C5H4N2O3S2 (P-1, No. 2) | r²SCAN+D3(BJ) | formation energy: -0.4 eV per atom
Co4Pd3Ni3 (P3m1, No. 156), +2% strain along the [11-20] axis, no transverse cell relaxation | PBEsol | density of states within about 0.2 eV of the Fermi level: 1.170 states/eV per atom | spin polarisation near the Fermi level: -68.78 % | largest spin moment on one atom: 1.901 μB | energy relative to the unstrained cell: 4.937 meV/atom | uniaxial stress, positive in tension: 6.229 GPa
Mn2Hf3Si4 (C2/m), +2.25% biaxial strain in the (001) plane | r2SCAN | volume: 16 Å³ per atom
Y3AsS3 (Cm, No. 8), in the unit cell of In3AsS3 | GW (G₀W₀@r²SCAN) | calculated smallest direct gap: 2.712 eV | median energy of the optical transitions: 6.146 eV
khatyrkite (Al2Cu) | PBEsol | density of states within about 0.4 eV of the Fermi level: 0.340 states/eV per atom
Mn2STe (Pmc21, No. 26) | PBEsol | density of states within about 0.2 eV of the Fermi level: 0.605 states/eV per atom | spin polarisation near the Fermi level: -51.79 % | largest spin moment on one atom: 4.169 μB
Sc2GeTe4 (Fd-3m, No. 227) | r2SCAN | elastic constant C44: 8.19 GPa | Poisson's ratio (Hill average): 0.410 | longitudinal speed of sound in a polycrystal: 3.292 km/s | transverse speed of sound in a polycrystal: 1.285 km/s | elastic Debye temperature: 136.1 K
krypton (Im-3m, No. 229), under an applied pressure of 1.5 GPa | HSE06+BSE | binding energy of the lowest direct exciton: 1.361 eV | energy of the lowest bright exciton: 7.421 eV | refractive index at 589 nm with excitons: 1.597 [experiment: Kr (solid, Fm-3m) at ambient pressure: exciton binding energy = 1.5 eV (Frenkel exciton ground state), refractive index = 1.367 (at 589 nm, 67 K)]
Li4HF3 (Pm-3m, No. 221) | G0W0+BSE | binding energy of the lowest direct exciton: 1.716 eV | energy of the lowest bright exciton: 9.498 eV | refractive index at 589 nm with excitons: 1.503
YScCu2O2Se2 (P4mm, No. 99) | HSE06 | calculated smallest direct gap: 2.320 eV
Ga4TeSe3 (P63mc, No. 186), uniaxial strain ∥ [1-100]: +0.5% | PET-OMAD-S+D3(BJ) (machine-learned potential) | volume: 24 Å³ per atom
InSH (Pm) | HSE06+D3 | lattice constant a: 3.869 Å | lattice constant b: 10.46 Å | lattice constant c: 3.869 Å | density: 3.621 g/cm³ | mean distance to the nearest neighbour: 1.925 Å | β of the conventional cell: 120.0 °
discandium carbide (P-3m1, No. 164), under an applied pressure of 16 GPa | HISS | volume: 16 Å³ per atom
scandium phosphide (P63/mmc, No. 194), NiAs-type before relaxation | TPSS | density of states within about 0.2 eV of the Fermi level: 0.148 states/eV per atom
CaLaFe4Ge4 (P4/mmm, No. 123) | r2SCAN | density of states within about 0.2 eV of the Fermi level: 0.627 states/eV per atom | spin polarisation near the Fermi level: -27.05 % | shear modulus (Hill average): 46.54 GPa | Young's modulus (Hill average): 119.4 GPa | elastic constant C11: 144.4 GPa | elastic constant C12: 63.47 GPa
CaFeAs2O6 (R3, No. 146) | r2SCAN | volume: 14 Å³ per atom